Simulation summary

r2SCAN meta-GGA gives Sr2Si3O8 (space group P21/c) an electronic permittivity by r2SCAN of 2.60. r2SCAN meta-GGA predicts that Mg9CaSi10As20 (space group I-4, no. 82) has an electronic permittivity by r2SCAN of 8.71. r2SCAN meta-GGA gives scheelite SrWO4 (space group I41/a) an electronic permittivity by r2SCAN of 3.39.